Crystal, Space group, System, Functional, Remark, Result
Hg2Cd4TeSSe4, Cm, -, PET-OMat-S (machine-learned potential), -, aggregate shear-wave velocity V_S 1.540 km s⁻¹; elastic Debye temperature θ_D 164.9 K
1T-TiS2, -, "[1-100], [11-20] shear strain component = +2.4%", r²SCAN+D3(BJ), without LO-TO splitting, top zone-centre optical mode 380 cm-1